tetragonal SnV2 (space group No. 139) / RPA@r2SCAN / formation energy -0.2 eV/atom
PbTaNO2 (space group P4/mmm) / SevenNet-l3i5 (machine-learned potential) / formation energy -1.6 eV/atom
tetragonal Sc5Sb4Te (space group No. 87) / PET-OMat-S (machine-learned potential) / formation energy -1.0 eV/atom
orthorhombic InScYN3 (space group No. 44) / AM05 (remark: doubtful: it includes the strain energy of another functional's geometry) / formation energy -1.3 eV/atom
rhombohedral HgKN3O6 (space group No. 146) / DFT (PBEsol) / formation energy -0.6 eV/atom
LiZrIrSn (space group F-43m) / DFT (PBEsol) / formation energy -0.8 eV/atom
orthorhombic MoVB (space group No. 63) / RPA@r2SCAN / formation energy -0.5 eV/atom
cubic GaAg (space group No. 221) / PET-OMat-S (machine-learned potential) / formation energy 0.1 eV/atom
rhombohedral NbScCaBaO6 (space group No. 146) / SOGGA (remark: doubtful: it includes the strain energy of another functional's geometry) / formation energy -3.2 eV/atom
monoclinic AlGa2PTe3 (space group No. 8) / MACE-MPA-0 (machine-learned potential) / formation energy -0.4 eV/atom
TaVGe (space group I4/mmm) / WC (remark: doubtful: it includes the strain energy of another functional's geometry) / formation energy -0.4 eV/atom
rhombohedral ZrSnTiS3Se3 (space group No. 146) / HSE06+D3(BJ) (remark: doubtful: it includes the strain energy of another functional's geometry) / formation energy -1.1 eV/atom
tetragonal PbMnSr (space group No. 129) / HSE06 hybrid DFT (remark: not the ground state; doubtful: it includes the strain energy of another functional's geometry) / formation energy -0.4 eV/atom
tetragonal Pt3Rh (space group No. 129) / PET-OMat-S (machine-learned potential) / formation energy 0.0 eV/atom
AgZn5Ga4 (space group R-3m) / HSE06 hybrid DFT (remark: doubtful: it includes the strain energy of another functional's geometry) / formation energy 0.0 eV/atom
InAu2SnBi (space group C2/m) / MACE-MPA-0 (machine-learned potential) / formation energy -0.1 eV/atom